Ca$_{4}$RhAu$_{2}$ (space group R$\bar{3}$m, #166) by DFT-r2SCAN => zz component of the Au electric-field-gradient tensor in its principal axis system -5.31 ×10²¹ V/m², asymmetry parameter of the electric field gradient at Au 0.00, Au quadrupolar coupling magnitude 70.2 MHz, frequency of the uppermost Au NQR line 35.1 MHz
Rb2Hg2PdBr8 (space group C2/m), holes by HSE06+SOC => absolute Seebeck coefficient S(T = 600 K) at doping level N = 1e+18 cm⁻³ 724 μV/K, absolute Seebeck coefficient S(T = 600 K) at doping level N = 1e+19 cm⁻³ 525 μV/K, absolute Seebeck coefficient S(T = 600 K) at doping level N = 1e+20 cm⁻³ 326 μV/K, absolute Seebeck coefficient S(T = 600 K) at doping level N = 1e+21 cm⁻³ 124 μV/K
NaOsO3 (space group Pnma) by DFT-r2SCAN => Os quadrupolar coupling magnitude 25.1 MHz, frequency of the uppermost Os NQR line 13.8 MHz
Sr$_{2}$PdIrO$_{6}$ (space group C2/m, #12) by DFT-r2SCAN => zz component of the Ir electric-field-gradient tensor in its principal axis system -19.7 ×10²¹ V/m², asymmetry parameter of the electric field gradient at Ir 0.18
Zr$_{3}$IrPdAuZn$_{3}$ (space group P$\bar{6}$, #174) by DFT-r2SCAN => zz component of the Au electric-field-gradient tensor in its principal axis system 19.0 ×10²¹ V/m², asymmetry parameter of the electric field gradient at Au 0.00, Au quadrupolar coupling magnitude 252 MHz, frequency of the uppermost Au NQR line 126 MHz
La$_{3}$Al$_{5}$S$_{12}$ (space group Ia$\bar{3}$d, #230), at T = 300 K by DFT-r2SCAN => upper cut-off frequency enclosing 50% of the integrated spectral thermal conductivity κ(ω) 37 cm⁻¹, upper cut-off frequency enclosing 90% of the integrated spectral thermal conductivity κ(ω) 86 cm⁻¹
Sc$_{3}$GaO$_{6}$ (space group R$\bar{3}$, #148), point defect Ga$_\text{i}$ by r2SCAN with HSE06 band edges (remark: further charges may be stable) => zero-phonon energy for hole capture at a centre of charge +1 3.33 eV, lattice relaxation energy for hole capture by the +1 charge state 1.14 eV, avg. phonon energy (h⁺ capture at q = +1) 62 meV, PL band maximum ħω_max for radiative capture of a VBM hole in charge state +1 2.19 eV, luminescence band width at 300 K for capture of a hole by the defect with charge +1 0.69 eV
CaIrAlSi$_{2}$ (space group I$\bar{4}$m2, #119), 193Ir Mössbauer spectrum by DFT-r2SCAN => quadrupole splitting (QS) at the Ir site -0.90 mm/s, zz component of the Ir electric-field-gradient tensor in its principal axis system -5.82 ×10²¹ V/m², asymmetry parameter of the electric field gradient at Ir 0.00
Sc$_{3}$AlO$_{6}$ (space group R$\bar{3}$, #148) by DFT-r2SCAN => e⁻ polaron eff. mass 10 m_0
Sr2Zr7O16 (space group R-3), interstitial O, in the growth that favours it most by r2SCAN with HSE06 band edges (remark: further charges may be stable) => defect formation energy ΔH$_{D}$,q (q = +2, E$_{F}$ = E$_{V}$) 0.49 eV
Ba$_{6}$Pd$_{2}$Ge (space group Fmmm, #69) by r2SCAN+rVV10 => Drude plasma frequency 0.99 eV, Fermi velocity v$_{F}$ (rms) 2.24 ×10⁵ m/s, product of resistivity and mean free path 119 ×10⁻¹⁶ Ω m², minimum plasma energy ħω_p 0.76 eV, maximum plasma frequency 1.16 eV, figure of merit ρλ along the optimal transport axis 89.1 ×10⁻¹⁶ Ω m²
Rb$_{3}$CuHg$_{2}$F$_{9}$ (space group C2/m, #12) by r2SCAN+U => zz component of the Hg electric-field-gradient tensor in its principal axis system -9.83 ×10²¹ V/m², asymmetry parameter of the electric field gradient at Hg 0.30
MnIrSi (space group P$\bar{6}$2m, #189) by r2SCAN+SOC => manganese orbital moment m$_{orb}$ for S ∥ c 0.042 μB, iridium orbital moment m$_{orb}$ for S ∥ c 0.037 μB, Mn orbital magnetic moment (spin quantization axis along a) 0.047 μB, Ir orbital magnetic moment (spin quantization axis along a) 0.029 μB
GeSb$_{2}$Te$_{4}$ (0001)/K$_{3}$P (0001) stack by r2SCAN+rVV10 with HSE06 band edges (remark: this method missed its lab check) => valence band offset of GeSb$_{2}$Te$_{4}$ with respect to K$_{3}$P -0.01 eV, conduction band offset of GeSb$_{2}$Te$_{4}$ with respect to K$_{3}$P -0.76 eV
Ag$_{2}$GeS$_{3}$ (space group Cmc2$_{1}$, #36) by DFT-r2SCAN => upper limit of the intrinsic coercive field 32.0 MV/cm
La$_{2}$IrGa$_{3}$ (space group Cm, #8) by DFT-r2SCAN => zz component of the Ir electric-field-gradient tensor in its principal axis system -9.15 ×10²¹ V/m², asymmetry parameter of the electric field gradient at Ir 0.38, Ir quadrupolar coupling magnitude 181 MHz, frequency of the uppermost Ir NQR line 92.5 MHz
BaV2As2 (space group I4/mmm) by DFT-r2SCAN => antiferromagnetic-to-paramagnetic transition temperature 421 K, mean-field transition temperature T$_{MF}$ 723 K, magnon bandwidth 273 meV, highest magnon speed 96 km s⁻¹
RbAuI2 (space group R-3m) by r2SCAN+rVV10 => zz component of the Au electric-field-gradient tensor in its principal axis system -38.9 ×10²¹ V/m², asymmetry parameter of the electric field gradient at Au 0.00
ScZrMnSi2 (space group C2/m) by r2SCAN+SOC => m$_{orb}$(Mn) for M ∥ b 0.014 μB, orbital moment per Zr atom for M ∥ [0.49 0 1] -0.005 μB, orbital moment per Mn atom for M ∥ [0.49 0 1] 0.012 μB
ScPuNSe$_{2}$ (space group P4/nmm, #129) by DFT-r2SCAN => net magnetization 0.44 T, P(E$_{F}$) 73 %
Cs$_{6}$Au$_{2}$OBr$_{2}$ (space group C2/m, #12) by r2SCAN+rVV10 => zz component of the Au electric-field-gradient tensor in its principal axis system -2.11 ×10²¹ V/m², asymmetry parameter of the electric field gradient at Au 0.22, Au quadrupolar coupling magnitude 27.9 MHz, frequency of the uppermost Au NQR line 14.1 MHz
IrAuSb$_{4}$ (space group P2$_{1}$/c, #14), 193Ir Mössbauer spectrum by DFT-r2SCAN => quadrupole splitting (QS) at the Ir site -1.39 mm/s, zz component of the Ir electric-field-gradient tensor in its principal axis system -8.16 ×10²¹ V/m², asymmetry parameter of the electric field gradient at Ir 0.80
MnRhSbO6 (space group C2/c) by r2SCAN+U => Drude plasma frequency 1.21 eV, Fermi velocity v$_{F}$ (rms) 1.38 ×10⁵ m/s, product of resistivity and mean free path 51.0 ×10⁻¹⁶ Ω m², minimum plasma energy ħω_p 1.05 eV, maximum plasma frequency 1.33 eV, figure of merit ρλ along the optimal transport axis 46.7 ×10⁻¹⁶ Ω m²
KBi$_{3}$O$_{4}$I$_{2}$ (space group Amm2, #38) by r2SCAN shifted to the HSE06 gap => photon energy hν at the 10 per micron onset of direct absorption 3.70 eV